N6Na3ScU2 (space group C2/m); DFT (r2SCAN); electron density of states mass 8.6 m_e; effective density of conduction states at 300 K 6.4e+20 per cm³; distance to the next conduction band 0.34 eV; hole mass 1.5 m_e; hole density of states mass 3.5 m_e; effective density of valence states at 300 K 1.6e+20 per cm³
Mg2O6ScW (space group P1); r2SCAN+U; gap slope with pressure -5.3 meV/GPa; calculated gap slope with log volume 0.92 eV; calculated least direct gap slope with log volume 0.27 eV; log moment slope with log volume 0.17; hydrostatic bulk modulus 173 GPa
KBiZn4O7 (space group P63mc); DFT (r2SCAN); distance to the next valence band 0.00 eV
ditungsten nitride (space group P63/mmc); DFT (r2SCAN); formation energy -0.25 eV per atom [lab value: W2N (Fm-3m): formation enthalpy = -17 kcal/mol (298 K)]
Ge2PtRhSr (space group I-4m2); DFT (r2SCAN); electrons per atom (filled shells, Rh 4d) 8.5; band centre from the Fermi level (filled shells, Rh 4d) -2.95 eV; electrons per atom (filled shells, Pt 5d) 9.0; band centre from the Fermi level (filled shells, Pt 5d) -4.23 eV; electrons per atom (filled shells, Ge 4s) 1.5; band centre from the Fermi level (filled shells, Ge 4s) -9.30 eV
MnO6PdRu (space group C2/c); r2SCAN+U; mean Bader basin volume (Mn) 8.1 Å³; mean Bader basin volume (Pd) 10.6 Å³; mean Bader basin volume (Ru) 9.7 Å³; mean Bader basin volume (O) 11.0 Å³
Na6O6Pu (space group R-3); r2SCAN shifted to the HSE06 gap; refractive index at long wavelengths 1.79; electronic permittivity 3.20; refractive index at 589 nm 1.84; birefringence at long wavelengths 0.002; birefringence at 589 nm 0.007; Abbe number 18
AlCu2InS4 (space group I-4); r2SCAN shifted to the HSE06 gap; refractive index at 589 nm (across c) 2.80; refractive index at 589 nm (along c) 2.79
AgIn5Ti4 (space group P4/mmm); DFT (r2SCAN); states at the Fermi level per eV per atom of its element (Ti 3d) 1.14; states at the Fermi level per eV per atom of its element (Ag 4d) 0.028; states at the Fermi level per eV per atom of its element (In 5s) 0.013; states at the Fermi level per eV per atom of its element (In 5p) 0.15
GeMn2Se4 (space group Pnma); DFT (r2SCAN); shear modulus 24.4 GPa; Young's modulus 63.1 GPa; Poisson ratio 0.29; density 5.04 g/cm³; hydrostatic bulk modulus 50.2 GPa; universal anisotropy index 0.32 [lab value: GeMn2Se4 (orthorhombic): density = 5.062 g/cm³ (X-ray density from lattice parameters)]
Ag2AsBaSn (space group I4mm); r2SCAN+rVV10; volume 24.8 Å³ per atom
AlCa2F9Pb (space group P-1); r2SCAN+rVV10; energy above hull 0.0 meV/atom; cohesive energy 5.28 eV/atom; density 4.79 g/cm³; formation energy with spin-orbit coupling -3.767 eV/atom
CoIrZn6 (space group Pmm2); DFT (r2SCAN); net magnetic moment 0.00 μB per atom
Sr(OH)2 (space group Pnma); r2SCAN shifted to the HSE06 gap; onset of direct absorption at 1 per μm 6.10 eV; calculated onset above band gap 0.18 eV; onset of direct absorption at 10 per μm 6.89 eV; direct absorption at 589 nm 0.00 per μm; efficiency of an ideal solar cell 0.5 μm thick by direct absorption 0.0 %
Pt9Zn2In (space group P4/mmm); DFT (r2SCAN); nearest neighbours (Pt–Pt) 2.75 Å; nearest neighbours (Pt–Zn) 2.75 Å; nearest neighbours (Pt–In) 2.78 Å
ZrTaNb14 (space group Cmmm); DFT (r2SCAN); states at the Fermi level 1.42 per eV per atom